Fe3TiSb2P6O24 in P1 was studied in r2SCAN+U, where its shortest P–O distance equals 1.50 Å, its shortest Fe–O distance equals 1.86 Å, its shortest Ti–O distance equals 1.93 Å and its shortest Sb–O distance equals 2.03 Å.
In3MgNa3Br8 in R-3m was studied in r2SCAN+rVV10, where its shortest Mg–Br distance equals 2.71 Å, its shortest Na–Br distance equals 2.93 Å and its shortest In–Br distance equals 3.27 Å.
NaNiMnTe3 in P21/m was studied in r²SCAN, where its shortest Ni–Te distance equals 2.54 Å, its shortest Mn–Te distance equals 2.73 Å and its shortest Na–Te distance equals 3.21 Å.
Within r²SCAN, BaCaAu2 in Amm2 is found to have a nearest-neighbour Au–Au distance of 2.97 Å, a shortest Ca–Au distance of 3.19 Å and a shortest Ba–Au distance of 3.24 Å.
Within r²SCAN, Ni6Yb3Si2 in Im-3m is found to have a shortest Ni–Si distance of 2.37 Å and a shortest Yb–Ni distance of 2.80 Å.
LaCaSb in I4/mmm was studied in r2SCAN+rVV10, where its shortest Ca–Sb distance equals 3.28 Å and its shortest La–Sb distance equals 3.29 Å.
NpBa2O3N in Immm was studied in r²SCAN, where its shortest Np–N distance equals 2.12 Å, its shortest Np–O distance equals 2.20 Å and its shortest Ba–O distance equals 2.60 Å.
Within r²SCAN, Cu2BSe3 in Cmc21 is found to have a shortest B–Se distance of 2.05 Å and a shortest Cu–Se distance of 2.35 Å.
Within r²SCAN, Nb3Rh4In in Pmma is found to have a shortest Nb–Rh distance of 2.72 Å and a shortest Rh–In distance of 2.78 Å.
Within r²SCAN, GaTi4C2S in P-6m2 is found to have a shortest Ti–C distance of 2.12 Å, a shortest Ti–S distance of 2.49 Å and a shortest Ti–Ga distance of 2.82 Å.
Yb2S3 in Ia-3 was studied in r2SCAN+rVV10, where its shortest Yb–S distance equals 2.67 Å.
Sn4PdRhCa2 in Amm2 was studied in r²SCAN, where its shortest Rh–Sn distance equals 2.74 Å, its shortest Pd–Sn distance equals 2.78 Å, its shortest Ca–Rh distance equals 3.02 Å and its shortest Ca–Pd distance equals 3.03 Å.
Nb2Ti4Ge3C3 in C2/c was studied in r²SCAN, where its shortest Ti–C distance equals 2.12 Å, its shortest Nb–C distance equals 2.16 Å and its shortest Ti–Ge distance equals 2.71 Å.
Within r2SCAN+rVV10, UTlNaSe3 in P21/m is found to have a shortest U–Se distance of 2.74 Å, a shortest Na–Se distance of 2.97 Å and a shortest Tl–Se distance of 3.11 Å.
Within r²SCAN, Al3Ga4Y2 in Cmce is found to have a shortest Ga–Al distance of 2.55 Å and a shortest Y–Ga distance of 3.09 Å.
Na3BiAsO7B in P21/m was studied in r²SCAN, where its shortest B–O distance equals 1.33 Å, its shortest As–O distance equals 1.67 Å, its shortest Bi–O distance equals 2.19 Å and its shortest Na–O distance equals 2.29 Å.
Within r2SCAN+U, In2CeRbCl6 in R3 is found to have a shortest Ce–Cl distance of 2.76 Å, a shortest In–Cl distance of 3.04 Å and a shortest Rb–Cl distance of 3.21 Å.
La2Pt4GaSi3 in P-4m2 was studied in r²SCAN, where its shortest Pt–Si distance equals 2.43 Å, its shortest Pt–Ga distance equals 2.52 Å and its shortest La–Pt distance equals 3.26 Å.
Within r²SCAN, NpLaLi2F8 in I-4 is found to have a shortest Li–F distance of 1.89 Å, a shortest Np–F distance of 2.38 Å and a shortest La–F distance of 2.40 Å.
CuPt6Pd5 in Immm was studied in r²SCAN, where its shortest Pd–Pt distance equals 2.70 Å, its shortest Pd–Cu distance equals 2.71 Å, its nearest-neighbour Pd–Pd distance equals 2.74 Å and its nearest-neighbour Pt–Pt distance equals 2.74 Å.
Within r2SCAN+U, Rb3VF6 in C2/m is found to have a shortest V–F distance of 1.95 Å and a shortest Rb–F distance of 2.68 Å.
KTl4I5 in Immm was studied in r2SCAN+rVV10, where its shortest K–I distance equals 3.48 Å and its shortest Tl–I distance equals 3.48 Å.
AlHfRh2 in P4/mmm was studied in r²SCAN, where its shortest Rh–Al distance equals 2.68 Å and its shortest Rh–Hf distance equals 2.75 Å.
Within r²SCAN, TcYbO3 in R3c is found to have a shortest Tc–O distance of 2.04 Å and a shortest Yb–O distance of 2.24 Å.
Within r²SCAN, K3HS2O8 in C2/c is found to have a shortest H–O distance of 1.21 Å, a shortest S–O distance of 1.46 Å and a shortest K–O distance of 2.70 Å.
Within r²SCAN, Na2TlHgF8 in P-1 is found to have a shortest Hg–F distance of 2.08 Å, a shortest Tl–F distance of 2.12 Å and a shortest Na–F distance of 2.31 Å.
Within r²SCAN, Ag5PdSr6 in Cmmm is found to have a shortest Sr–Pd distance of 3.28 Å and a shortest Sr–Ag distance of 3.31 Å.
ZnAg in Cmcm was studied in r²SCAN, where its nearest-neighbour Zn–Zn distance equals 2.57 Å and its shortest Ag–Zn distance equals 2.69 Å.
Ba8IrZn2 in C2/m was studied in r2SCAN+rVV10, where its nearest-neighbour Zn–Zn distance equals 2.74 Å, its shortest Ba–Ir distance equals 2.99 Å and its shortest Ba–Zn distance equals 3.36 Å.
Within r²SCAN, Pt6RhRu2 in C2/m is found to have a nearest-neighbour Ru–Ru distance of 2.63 Å, a shortest Ru–Pt distance of 2.68 Å and a shortest Rh–Pt distance of 2.69 Å.
Sc2HfS4 in Cmmm was studied in r²SCAN, where its shortest Hf–S distance equals 2.57 Å and its shortest Sc–S distance equals 2.57 Å.
Within r2SCAN+rVV10, ZrGeCl6 in C2/m is found to have a shortest Zr–Cl distance of 2.46 Å and a shortest Ge–Cl distance of 2.63 Å.